Simulation summary

DFT-r2SCAN run on Nb2Mo5W5 (P2/m), 1 + 1 superlattice finished: electronic density of states near the Fermi level (within about 0.4 eV) = 0.457 states/eV per atom
EAM (force field) run on CoCuPtAl₂ (No. 25), superlattice with a 1 + 1 repeat (remark: doubtful: it relaxed to a cell whose proportions differ from the given one's by over 8%) finished: V/N = 14 Å³ per atom
PET-OMAD-S+D3(BJ) (machine-learned potential) run on orthorhombic SiS₂ (remark: doubtful: it relaxed to a cell whose proportions differ from the given one's by over 8%) finished: incompressibility = 20 GPa
PET-OMat-S (machine-learned potential) run on La₂Ce₂Au₃Ga (No. 25), superlattice with a 1 + 1 repeat finished: Debye temperature from elastic constants = 111.3 K